First-principles data

Compound & Space group & Case & Theory & Remark & Result \\
\hline
InGaS$_{2}$ & No. 187 & biaxial ε$_{∥}$ = +3%, (0001) plane & PBE+D3(BJ) & - & strain energy 12.96 meV/atom; direction-averaged in-plane stress σ$_{ip}$ (positive for tension) 2.855 GPa \\
VAl3O6 & R3 & -1% biaxial strain in the (0001) plane & GGA-PBE & - & volume 9 Å^3/atom \\
SnGeS$_{2}$ & No. 8 & - & DFT-LDA & - & volume 21 Å^3/atom \\
VNbN$_{2}$ & No. 187 & biaxial ε$_{∥}$ = +2%, (11$\bar{2}$0) plane & GGA-PBE & - & ε$_{⊥}$ (normal to the (11$\bar{2}$0) plane) -1.167 % \\
Al$_{2}$Se$_{2}$Te & No. 160 & - & DFT-LDA & - & volume 23 Å^3/atom \\
Mg$_{2}$GeSiN$_{4}$ & No. 7 & - & r²SCAN & - & calculated band gap 4.1 eV \\
HfTi$_{3}$O$_{8}$ & No. 8 & biaxial ε$_{∥}$ = +2.4%, (010) plane & r²SCAN+rVV10 & doubtful & m$_{e}$* 2.53 m_0 \\
Al2Cu & P-3m1 & -1% biaxial strain in the (0001) plane & r²SCAN & - & DOS within ~0.2 eV of E$_{F}$ 0.209 states/eV per atom; avg. Fermi velocity v$_{F}$ 11.11 10⁵ m/s; strain energy 2.054 meV/atom; direction-averaged in-plane stress σ$_{ip}$ (positive for tension) -2.310 GPa \\
Cu$_{2}$TeBr$_{2}$ & No. 47 & - & rev-vdW-DF2 & - & volume 30 Å^3/atom \\
GeSiO$_{4}$ & No. 216 & - & RPBE & without LO-TO splitting & top zone-centre optical mode 1089 cm⁻¹ \\
Cu3Au-type PtCu$_{3}$ & - & - & r²SCAN & - & volume 13 Å^3/atom \\
WSSe & No. 187 & - & DFT-LDA & doubtful & m$_{e}$* 0.45 m_0 \\
LaLuAl2O6 & P-3m1 & +2.25% biaxial strain in the (11-20) plane & GGA-PBE & - & volume 13 Å^3/atom \\
TaMo & No. 65 & - & GGA-PBEsol & - & volume 16 Å^3/atom \\
In$_{4}$Ga$_{2}$PAs$_{5}$ & No. 156 & at a pressure of 1.5 GPa & MACE-MPA-0 (machine-learned potential) & - & volume 27 Å^3/atom \\
GeSb2Se4 & R-3m & +1.5% biaxial strain in the (0001) plane, other dimensions held & GGA-PBE & doubtful & DOS within ~0.2 eV of E$_{F}$ 0.341 states/eV per atom \\